With harmonic transition-state theory on optB88-vdW//rev-vdW-DF2, we obtain for the conversion of *cyclo[C(CH<sub>2</sub>CH<sub>3</sub>)(O)CHCHCHCH] to *EtCp and *O on the (100) facet of Ir (remark: the same calculation in rev-vdW-DF2 missed its lab check on barriers) a log10 of the forward rate constant in s⁻¹ (200 °C) of 7.6, a log10 of the forward rate constant in s⁻¹ (300 °C) of 8.6, a log10 of the forward rate constant in s⁻¹ (400 °C) of 9.3 and a log10 of the backward rate constant in s⁻¹ (300 °C, per site at unit coverages) of 0.9.
Calculations on a surface Ge atom (bonded to 3 Ge, and to Al of the adsorbate; 0.3 Å below the adsorbate-free surface's top heavy atom) beside reacted AlEt3 (split into C4H10Al (on Ge) and C2H5 (on Ge)) on p(2×2) asymmetric-dimer reconstruction of clean Ge(100) (coverage 0.78 × 10¹⁴ cm⁻²) with r2SCAN ΔSCF on r2SCAN+rVV10 geometries (remark: its lab check passed, but had no case like this; a 3p hole stands in for the 3d one; other products may be lower) yield a core-level Ge 3d5/2 binding energy (from the vacuum level of the adsorbate-free surface, calibrated to one measured line) of 33.58 eV, a core-level Ge 3d5/2 binding-energy shift (relative to the substrate's own line) of -0.22 eV, an initial-state part of the Ge 3d5/2 shift (relative to the substrate's own line) of -0.26 eV and a final-state (screening) part of the Ge 3d5/2 shift (relative to the substrate's own line) of 0.04 eV.
Calculations on the aqueous cleavage of the Si-N bond of Si(OSiH3)(NH2)2-NHSiH3 (a cluster model of silicon oxynitride) by HF with H3PO4 (3 further explicit waters, etchant at 1 mol/L, its parts already together, associative path) with LC-ωPBE-D3(BJ)/SMD//B3LYP-D4 (remark: this method missed its lab check; probably overstates the barrier, as another protonated group would leave first; another of the molecules may react from a side branch more easily; ωB97M-V's Si-N barriers are far below those from measured etch rates) yield a Gibbs energy barrier at 25 °C (largest rise from the reactants or any minimum reached first, even off the path) of 88.0 kJ/mol and a log10 of the Eyring rate per bond in s⁻¹ (25 °C, 1 mol/L of preassociated etchant) of -2.6.
With rev-vdW-DF2 with HSE06 band edges, we obtain for an interstitial Ni atom in Ga<sub>3</sub>AlP<sub>4</sub> (space group P-43m) (atomically ordered alloy, each species in equilibrium with its pure elemental phase) (remark: a lower state may be missing; not checked against measurements) a formation energy with Fermi level in mid gap of 1.24 eV and a most stable charge with Fermi level in mid gap of 0.00 e.
Calculations on a Ga atom (bonded to 5 O; to 4 O without the defect; 2.54 Å from the defect) at interstitial H (charge -1; as a hydroxyl; nearest metals Ga at 2.5 Å, Ga at 2.5 Å, Ga at 2.6 Å, Ga at 3.0 Å and Ga at 3.1 Å) in amorphous gallium-zinc oxide (2:1 Ga:Zn) with LAK on r2SCAN geometries (remark: such values missed their lab check; a learned potential made the glass; metals trap two of the electrons; includes a lasting rearrangement of the glass) yield a quadrupole coupling C_Q of ⁷¹Ga of -7.8 MHz.
With r2SCAN+rVV10, we obtain for O<sub>3</sub> on the (0001) face of β-Si<sub>3</sub>N<sub>4</sub> carrying 6.0 Si–H and 6.0 NH per square nanometre (associative (non-dissociative) adsorption at 0.67 nm⁻²) (remark: the gap nearly closes, so it's sensitive to the cell and method; at best metastable, as a reacted form is lower in r2SCAN+rVV10) a deformation energy of the surface of 0.03 eV, a deformation energy of the adsorbate of 0.06 eV, an interaction energy of the deformed adsorbate and surface of -0.60 eV, a nonlocal dispersion term of the adsorption energy of -0.14 eV, a zero-point energy change on adsorption of 0.01 eV and a highest harmonic wavenumber of the adsorbate of 1127 cm-1.
Calculations on adsorbed SiH<sub>2</sub>I<sub>2</sub> on the Ni-terminated δ-phase Ni<sub>2</sub>Si(100) slab (lattice parameters b < a < c) with a preadsorbed Si coverage of 13.4 nm⁻² (supercell area of 1.05 nm²) with RPBE//rev-vdW-DF2 (remark: the same calculation in rev-vdW-DF2 missed its lab check on clean surfaces; an adsorbate has partly split; an adsorbed state may be short-lived; it may split as it lands; it binds differently on the clean surface) yield a change in adsorption energy from the clean surface (positive if weaker) of 1.64 eV.
With DFT-r2SCAN, we obtain for Br migration by the interstitial mechanism in CuAu-I ordered InGaAs2 (space group P-4m2) (an ordered alloy, path: the lowest for long-range travel within one plane, charge -1) (remark: not checked against measurements) a migration barrier of 1.00 eV, a migration volume (positive if pressure raises the barrier) of 8.4 Å³, a slope of the migration barrier with tensile biaxial strain in the (001) plane of -67 meV/%, a slope of the migration barrier with tensile strain under uniaxial stress along [100] of the tetragonal cell (minimum over orientations) of -100 meV/% and a slope of the migration barrier with tensile strain under uniaxial stress along [100] of the tetragonal cell (maximum over orientations) of 34 meV/%.